DFT results

* ordered CaZn₀.₇₅Hg₀.₂₅As (space group P1): PBEsol min. optical phonon freq. at Γ (imag. as negative) 33.62 cm-1
* V4Co4SiGe3 (space group P-43m), at 16 GPa: PBEsol min. optical phonon freq. at Γ (imag. as negative) 164.1 cm-1
* Cs₂LaBiS₄ (space group P2/m), at the lattice parameters of Cs₂LaBiSe₄: r²SCAN min. optical phonon freq. at Γ (imag. as negative) -71.88 cm-1, ⟨ε∞⟩ 5.310, polarization-averaged long-wavelength refractive index 2.304
* Ba2CuO3 (space group Immm), +1% uniaxial strain along [001], other dimensions held: r²SCAN electronic DOS in a window of about ±0.2 eV centered on the Fermi energy 0.116 states/eV per atom, E(ε) − E(0) 0.871 meV/atom, uniaxial stress σ (positive in tension) 1.573 GPa
* CuCdAlS3 (space group Cm), -1% biaxial strain in the (001) plane: MACE-MPA-0 (machine-learned potential) (remark: without LO-TO splitting) highest phonon wavenumber at q = 0 (without LO–TO splitting) 435 cm-1
* ordered CdS₀.₅Se₀.₅ (space group Pmc2₁): PBEsol atomic volume 26 Å^3/atom
* Ba₂Br₅ (space group Ibam), -1.5% (001) biaxial strain: r²SCAN E(ε) − E(0) 2.737 meV/atom, mean in-plane stress σ∥ (positive = tensile) -0.911 GPa
* ordered PbCdS₁.₅Se₀.₅ (space group R-3m): PBEsol Debye characteristic temperature from elastic data 234.9 K
* Ba₂OsBiO₆ (space group R-3), [1-100] axis strained uniaxially by -1.5%: HSE06 (remark: not the ground state; doubtful: the cells may differ in a second way, such as a distortion that only some of them made, so their differences needn't come from the stated change) mean transverse normal strain 0.680 %
* CsMg₄Bi₃ (space group P4/mmm): r²SCAN atomic volume 34 Å^3/atom
* Hf₂N₂Te (space group P6₃/mmc): PET-OMAD-S (machine-learned potential) (remark: without LO-TO splitting) highest phonon wavenumber at q = 0 (without LO–TO splitting) 566 cm-1
* PtCuAgSb (space group F-43m): SevenNet-0 (machine-learned potential) min. optical phonon freq. at Γ (imag. as negative) 65.79 cm-1